* Sr$_2$TiSnO$_6$ (I4/m, #87), (100) slab, t$_{film}$ = 5.6 Å: r2SCAN E$_{surf}$ 1.1 J m-2
* β-Si3N4 (P63/m), (0001) surface, 5.9 Å film: PBE0@PBE IP 7.4 eV
* zinc-blende Si$_{0.5}$Ge$_{0.5}$ (F-43m, #216), (110) slab, d$_{slab}$ = 11.8 Å, hydrogen termination: r2SCAN conduction band minimum below the vacuum level 3.4 eV
* omega-Ti: PBEsol unit-cell edge length a 4.512 Å, c-axis lattice parameter 2.798 Å, crystal density 4.834 g/cm3, average nearest-neighbor distance ⟨d$_{NN}$⟩ 2.669 Å, shortest nearest-neighbor distance 2.605 Å [observed: a = 4.625, c = 2.813 Å (ω, hexagonal, 298 K); Ti (P63/mmc): density 4.5 g/cm³ (298 K)]